First-principles data

Compound; Space group; Case; Theory; Workfunction [eV]
Cr₂FeP₃(102); P2₁/c; -; r2SCAN; 4.8
PaBN(010); Cmcm; -; r2SCAN; 2.2
NiTi₆N₇(401); C2/m; -; r2SCAN; 3.1
Nb₂BN(010); Cmcm; -; r2SCAN; 2.9
CuCr₄VS₈(11-20); P3m1; -; r2SCAN; 5.4
TiGeSi(151); Cmcm; -; r2SCAN; 4.4
Cr₂Ga(01-12); P-3m1; -; r²SCAN+rVV10; 4.2
BeW₂N₄(11-20); R3m; -; r2SCAN; 4.1
FeGa(100); P4/mmm; -; r2SCAN; 4.0
Mn2Co4GeAs; P4/mmm; (112) surface; r2SCAN; 4.5
MgMn3Te6; P-31c; (2-1-12) surface; r2SCAN; 5.2
LaCrCoSi₂(102); P4/nmm; -; PBEsol; 4.1
Co₂FeAl(210); Fm-3m; -; r2SCAN; 4.3
Y₆Rh₅Cu(111); Cmmm; -; r2SCAN; 3.1
Fe₈Al(11-23); R-3; -; r2SCAN; 3.9
NbVMn6; P4/mmm; (112) surface; r2SCAN; 4.4
FeRu(01-15); R-3m; -; r2SCAN; 4.5
NbV₅Au₂(210); P-4m2; -; r2SCAN; 4.2
LaCoC(001); P4₂/mmc; spin-paired calculation; PBEsol; 1.9
Y₂Mn₃Ni(10-11); R-3m; -; r2SCAN; 2.8
ScMnNi4; F-43m; (100) surface; r2SCAN; 4.4
ScNi₂Pd₄(171); Cmmm; -; PBEsol; 4.8
B2 MnZn(210); -; -; r2SCAN; 4.2
ScRhIr₅SnB(010); Imm2; -; r2SCAN; 4.6